Calculated properties

* C22H15ClN2 [P-1, #2]: r²SCAN+rVV10 shifted to the HSE06 gap long-wavelength refractive index 1.89, ε∞ 3.55, index of refraction at 589 nm 1.97, Δn (long-wavelength limit) 0.256, birefringence at 589 nm 0.327, Abbe number 12
* Rb5InI6 [C2/m]: HSE06 calculated Eg 4.12 eV
* C12H12I2N2Zn [C2/c]: r²SCAN+rVV10 E_f -0.14 eV per atom
* BaZn3Sn3 [R-3m, #166]: r²SCAN ρ × λ (worst axis) 85.5 ×10⁻¹⁶ Ω m²
* C10H10N2O7S2Zn2 [C2/c, #15]: r²SCAN+rVV10 calculated direct band gap 2.57 eV
* YMg12 [I4/mmm]: r²SCAN elastic tensor component C11 92.3 GPa, elastic tensor component C12 11.5 GPa, elastic tensor component C13 20.7 GPa, elastic tensor component C33 79.5 GPa, elastic tensor component C44 32.1 GPa, elastic tensor component C66 24.6 GPa
* Bi2MgTe4 [R-3m, #166]: r²SCAN+rVV10 electron effective mass in the ab plane 0.25 mₑ, electron effective mass along c 0.31 mₑ
* BaIrF6 [R-3]: r²SCAN linear pressure coefficient of Eg -21.6 meV/GPa, calculated volumetric deformation potential of the energy gap 0.92 eV, d ln μ/d ln V of the magnetic moment μ 0.02, bulk modulus B 42.5 GPa